According to mTASK, the Co1 P1 Te1(001) surface [P2_13] (5.8 Å thick layer) has a calculated smallest direct gap of 0.447 eV.

At the evGW0@r²SCAN level, As_N (site 4 of 4) in Al2 Ga5 N7 [Imm2] (7.14% As-doped) shows a calculated widest gap near the Fermi level of 2.209 eV and a calculated gap between filled and empty levels of 2.209 eV.

At the DFT-r2SCAN level, CsH [P63/mmc] shows a formation energy of -0.3 eV/atom. As measured, CsH (rock-salt, Fm-3m) has a formation enthalpy of -0.281 eV/atom (298 K).

At the DFT-HSE06 level, Br_S (2-fold site) in Ge1 Pd1 S2 Se1 [C2/m] (site fraction 1/12) shows a calculated widest gap near the Fermi level of 1.976 eV and a calculated gap between filled and empty levels of 0.000 eV.

At the PET-OMat-S (machine-learned potential) level, H_i (q = 0) in As3 Ca2 Mn1 Ni4 [P-4m2] (pure-element reservoirs, 30-atom supercell) (remark: not the ground state) shows a formation energy of -0.3 eV.

According to MS-B86bl, LaScHfPt2 [F222] has a volume of 23 Å³/atom.

At the DFT-PBEsol level, Fe1 Ga2 Y8 [C2/m] shows a density of states within about 0.4 eV of the Fermi level of 0.976 states/eV per atom.

According to DFT-r2SCAN, the (010) surface of Au3In2Sn [P21/m] (5.8 Å film) has a work function of 4.4 eV.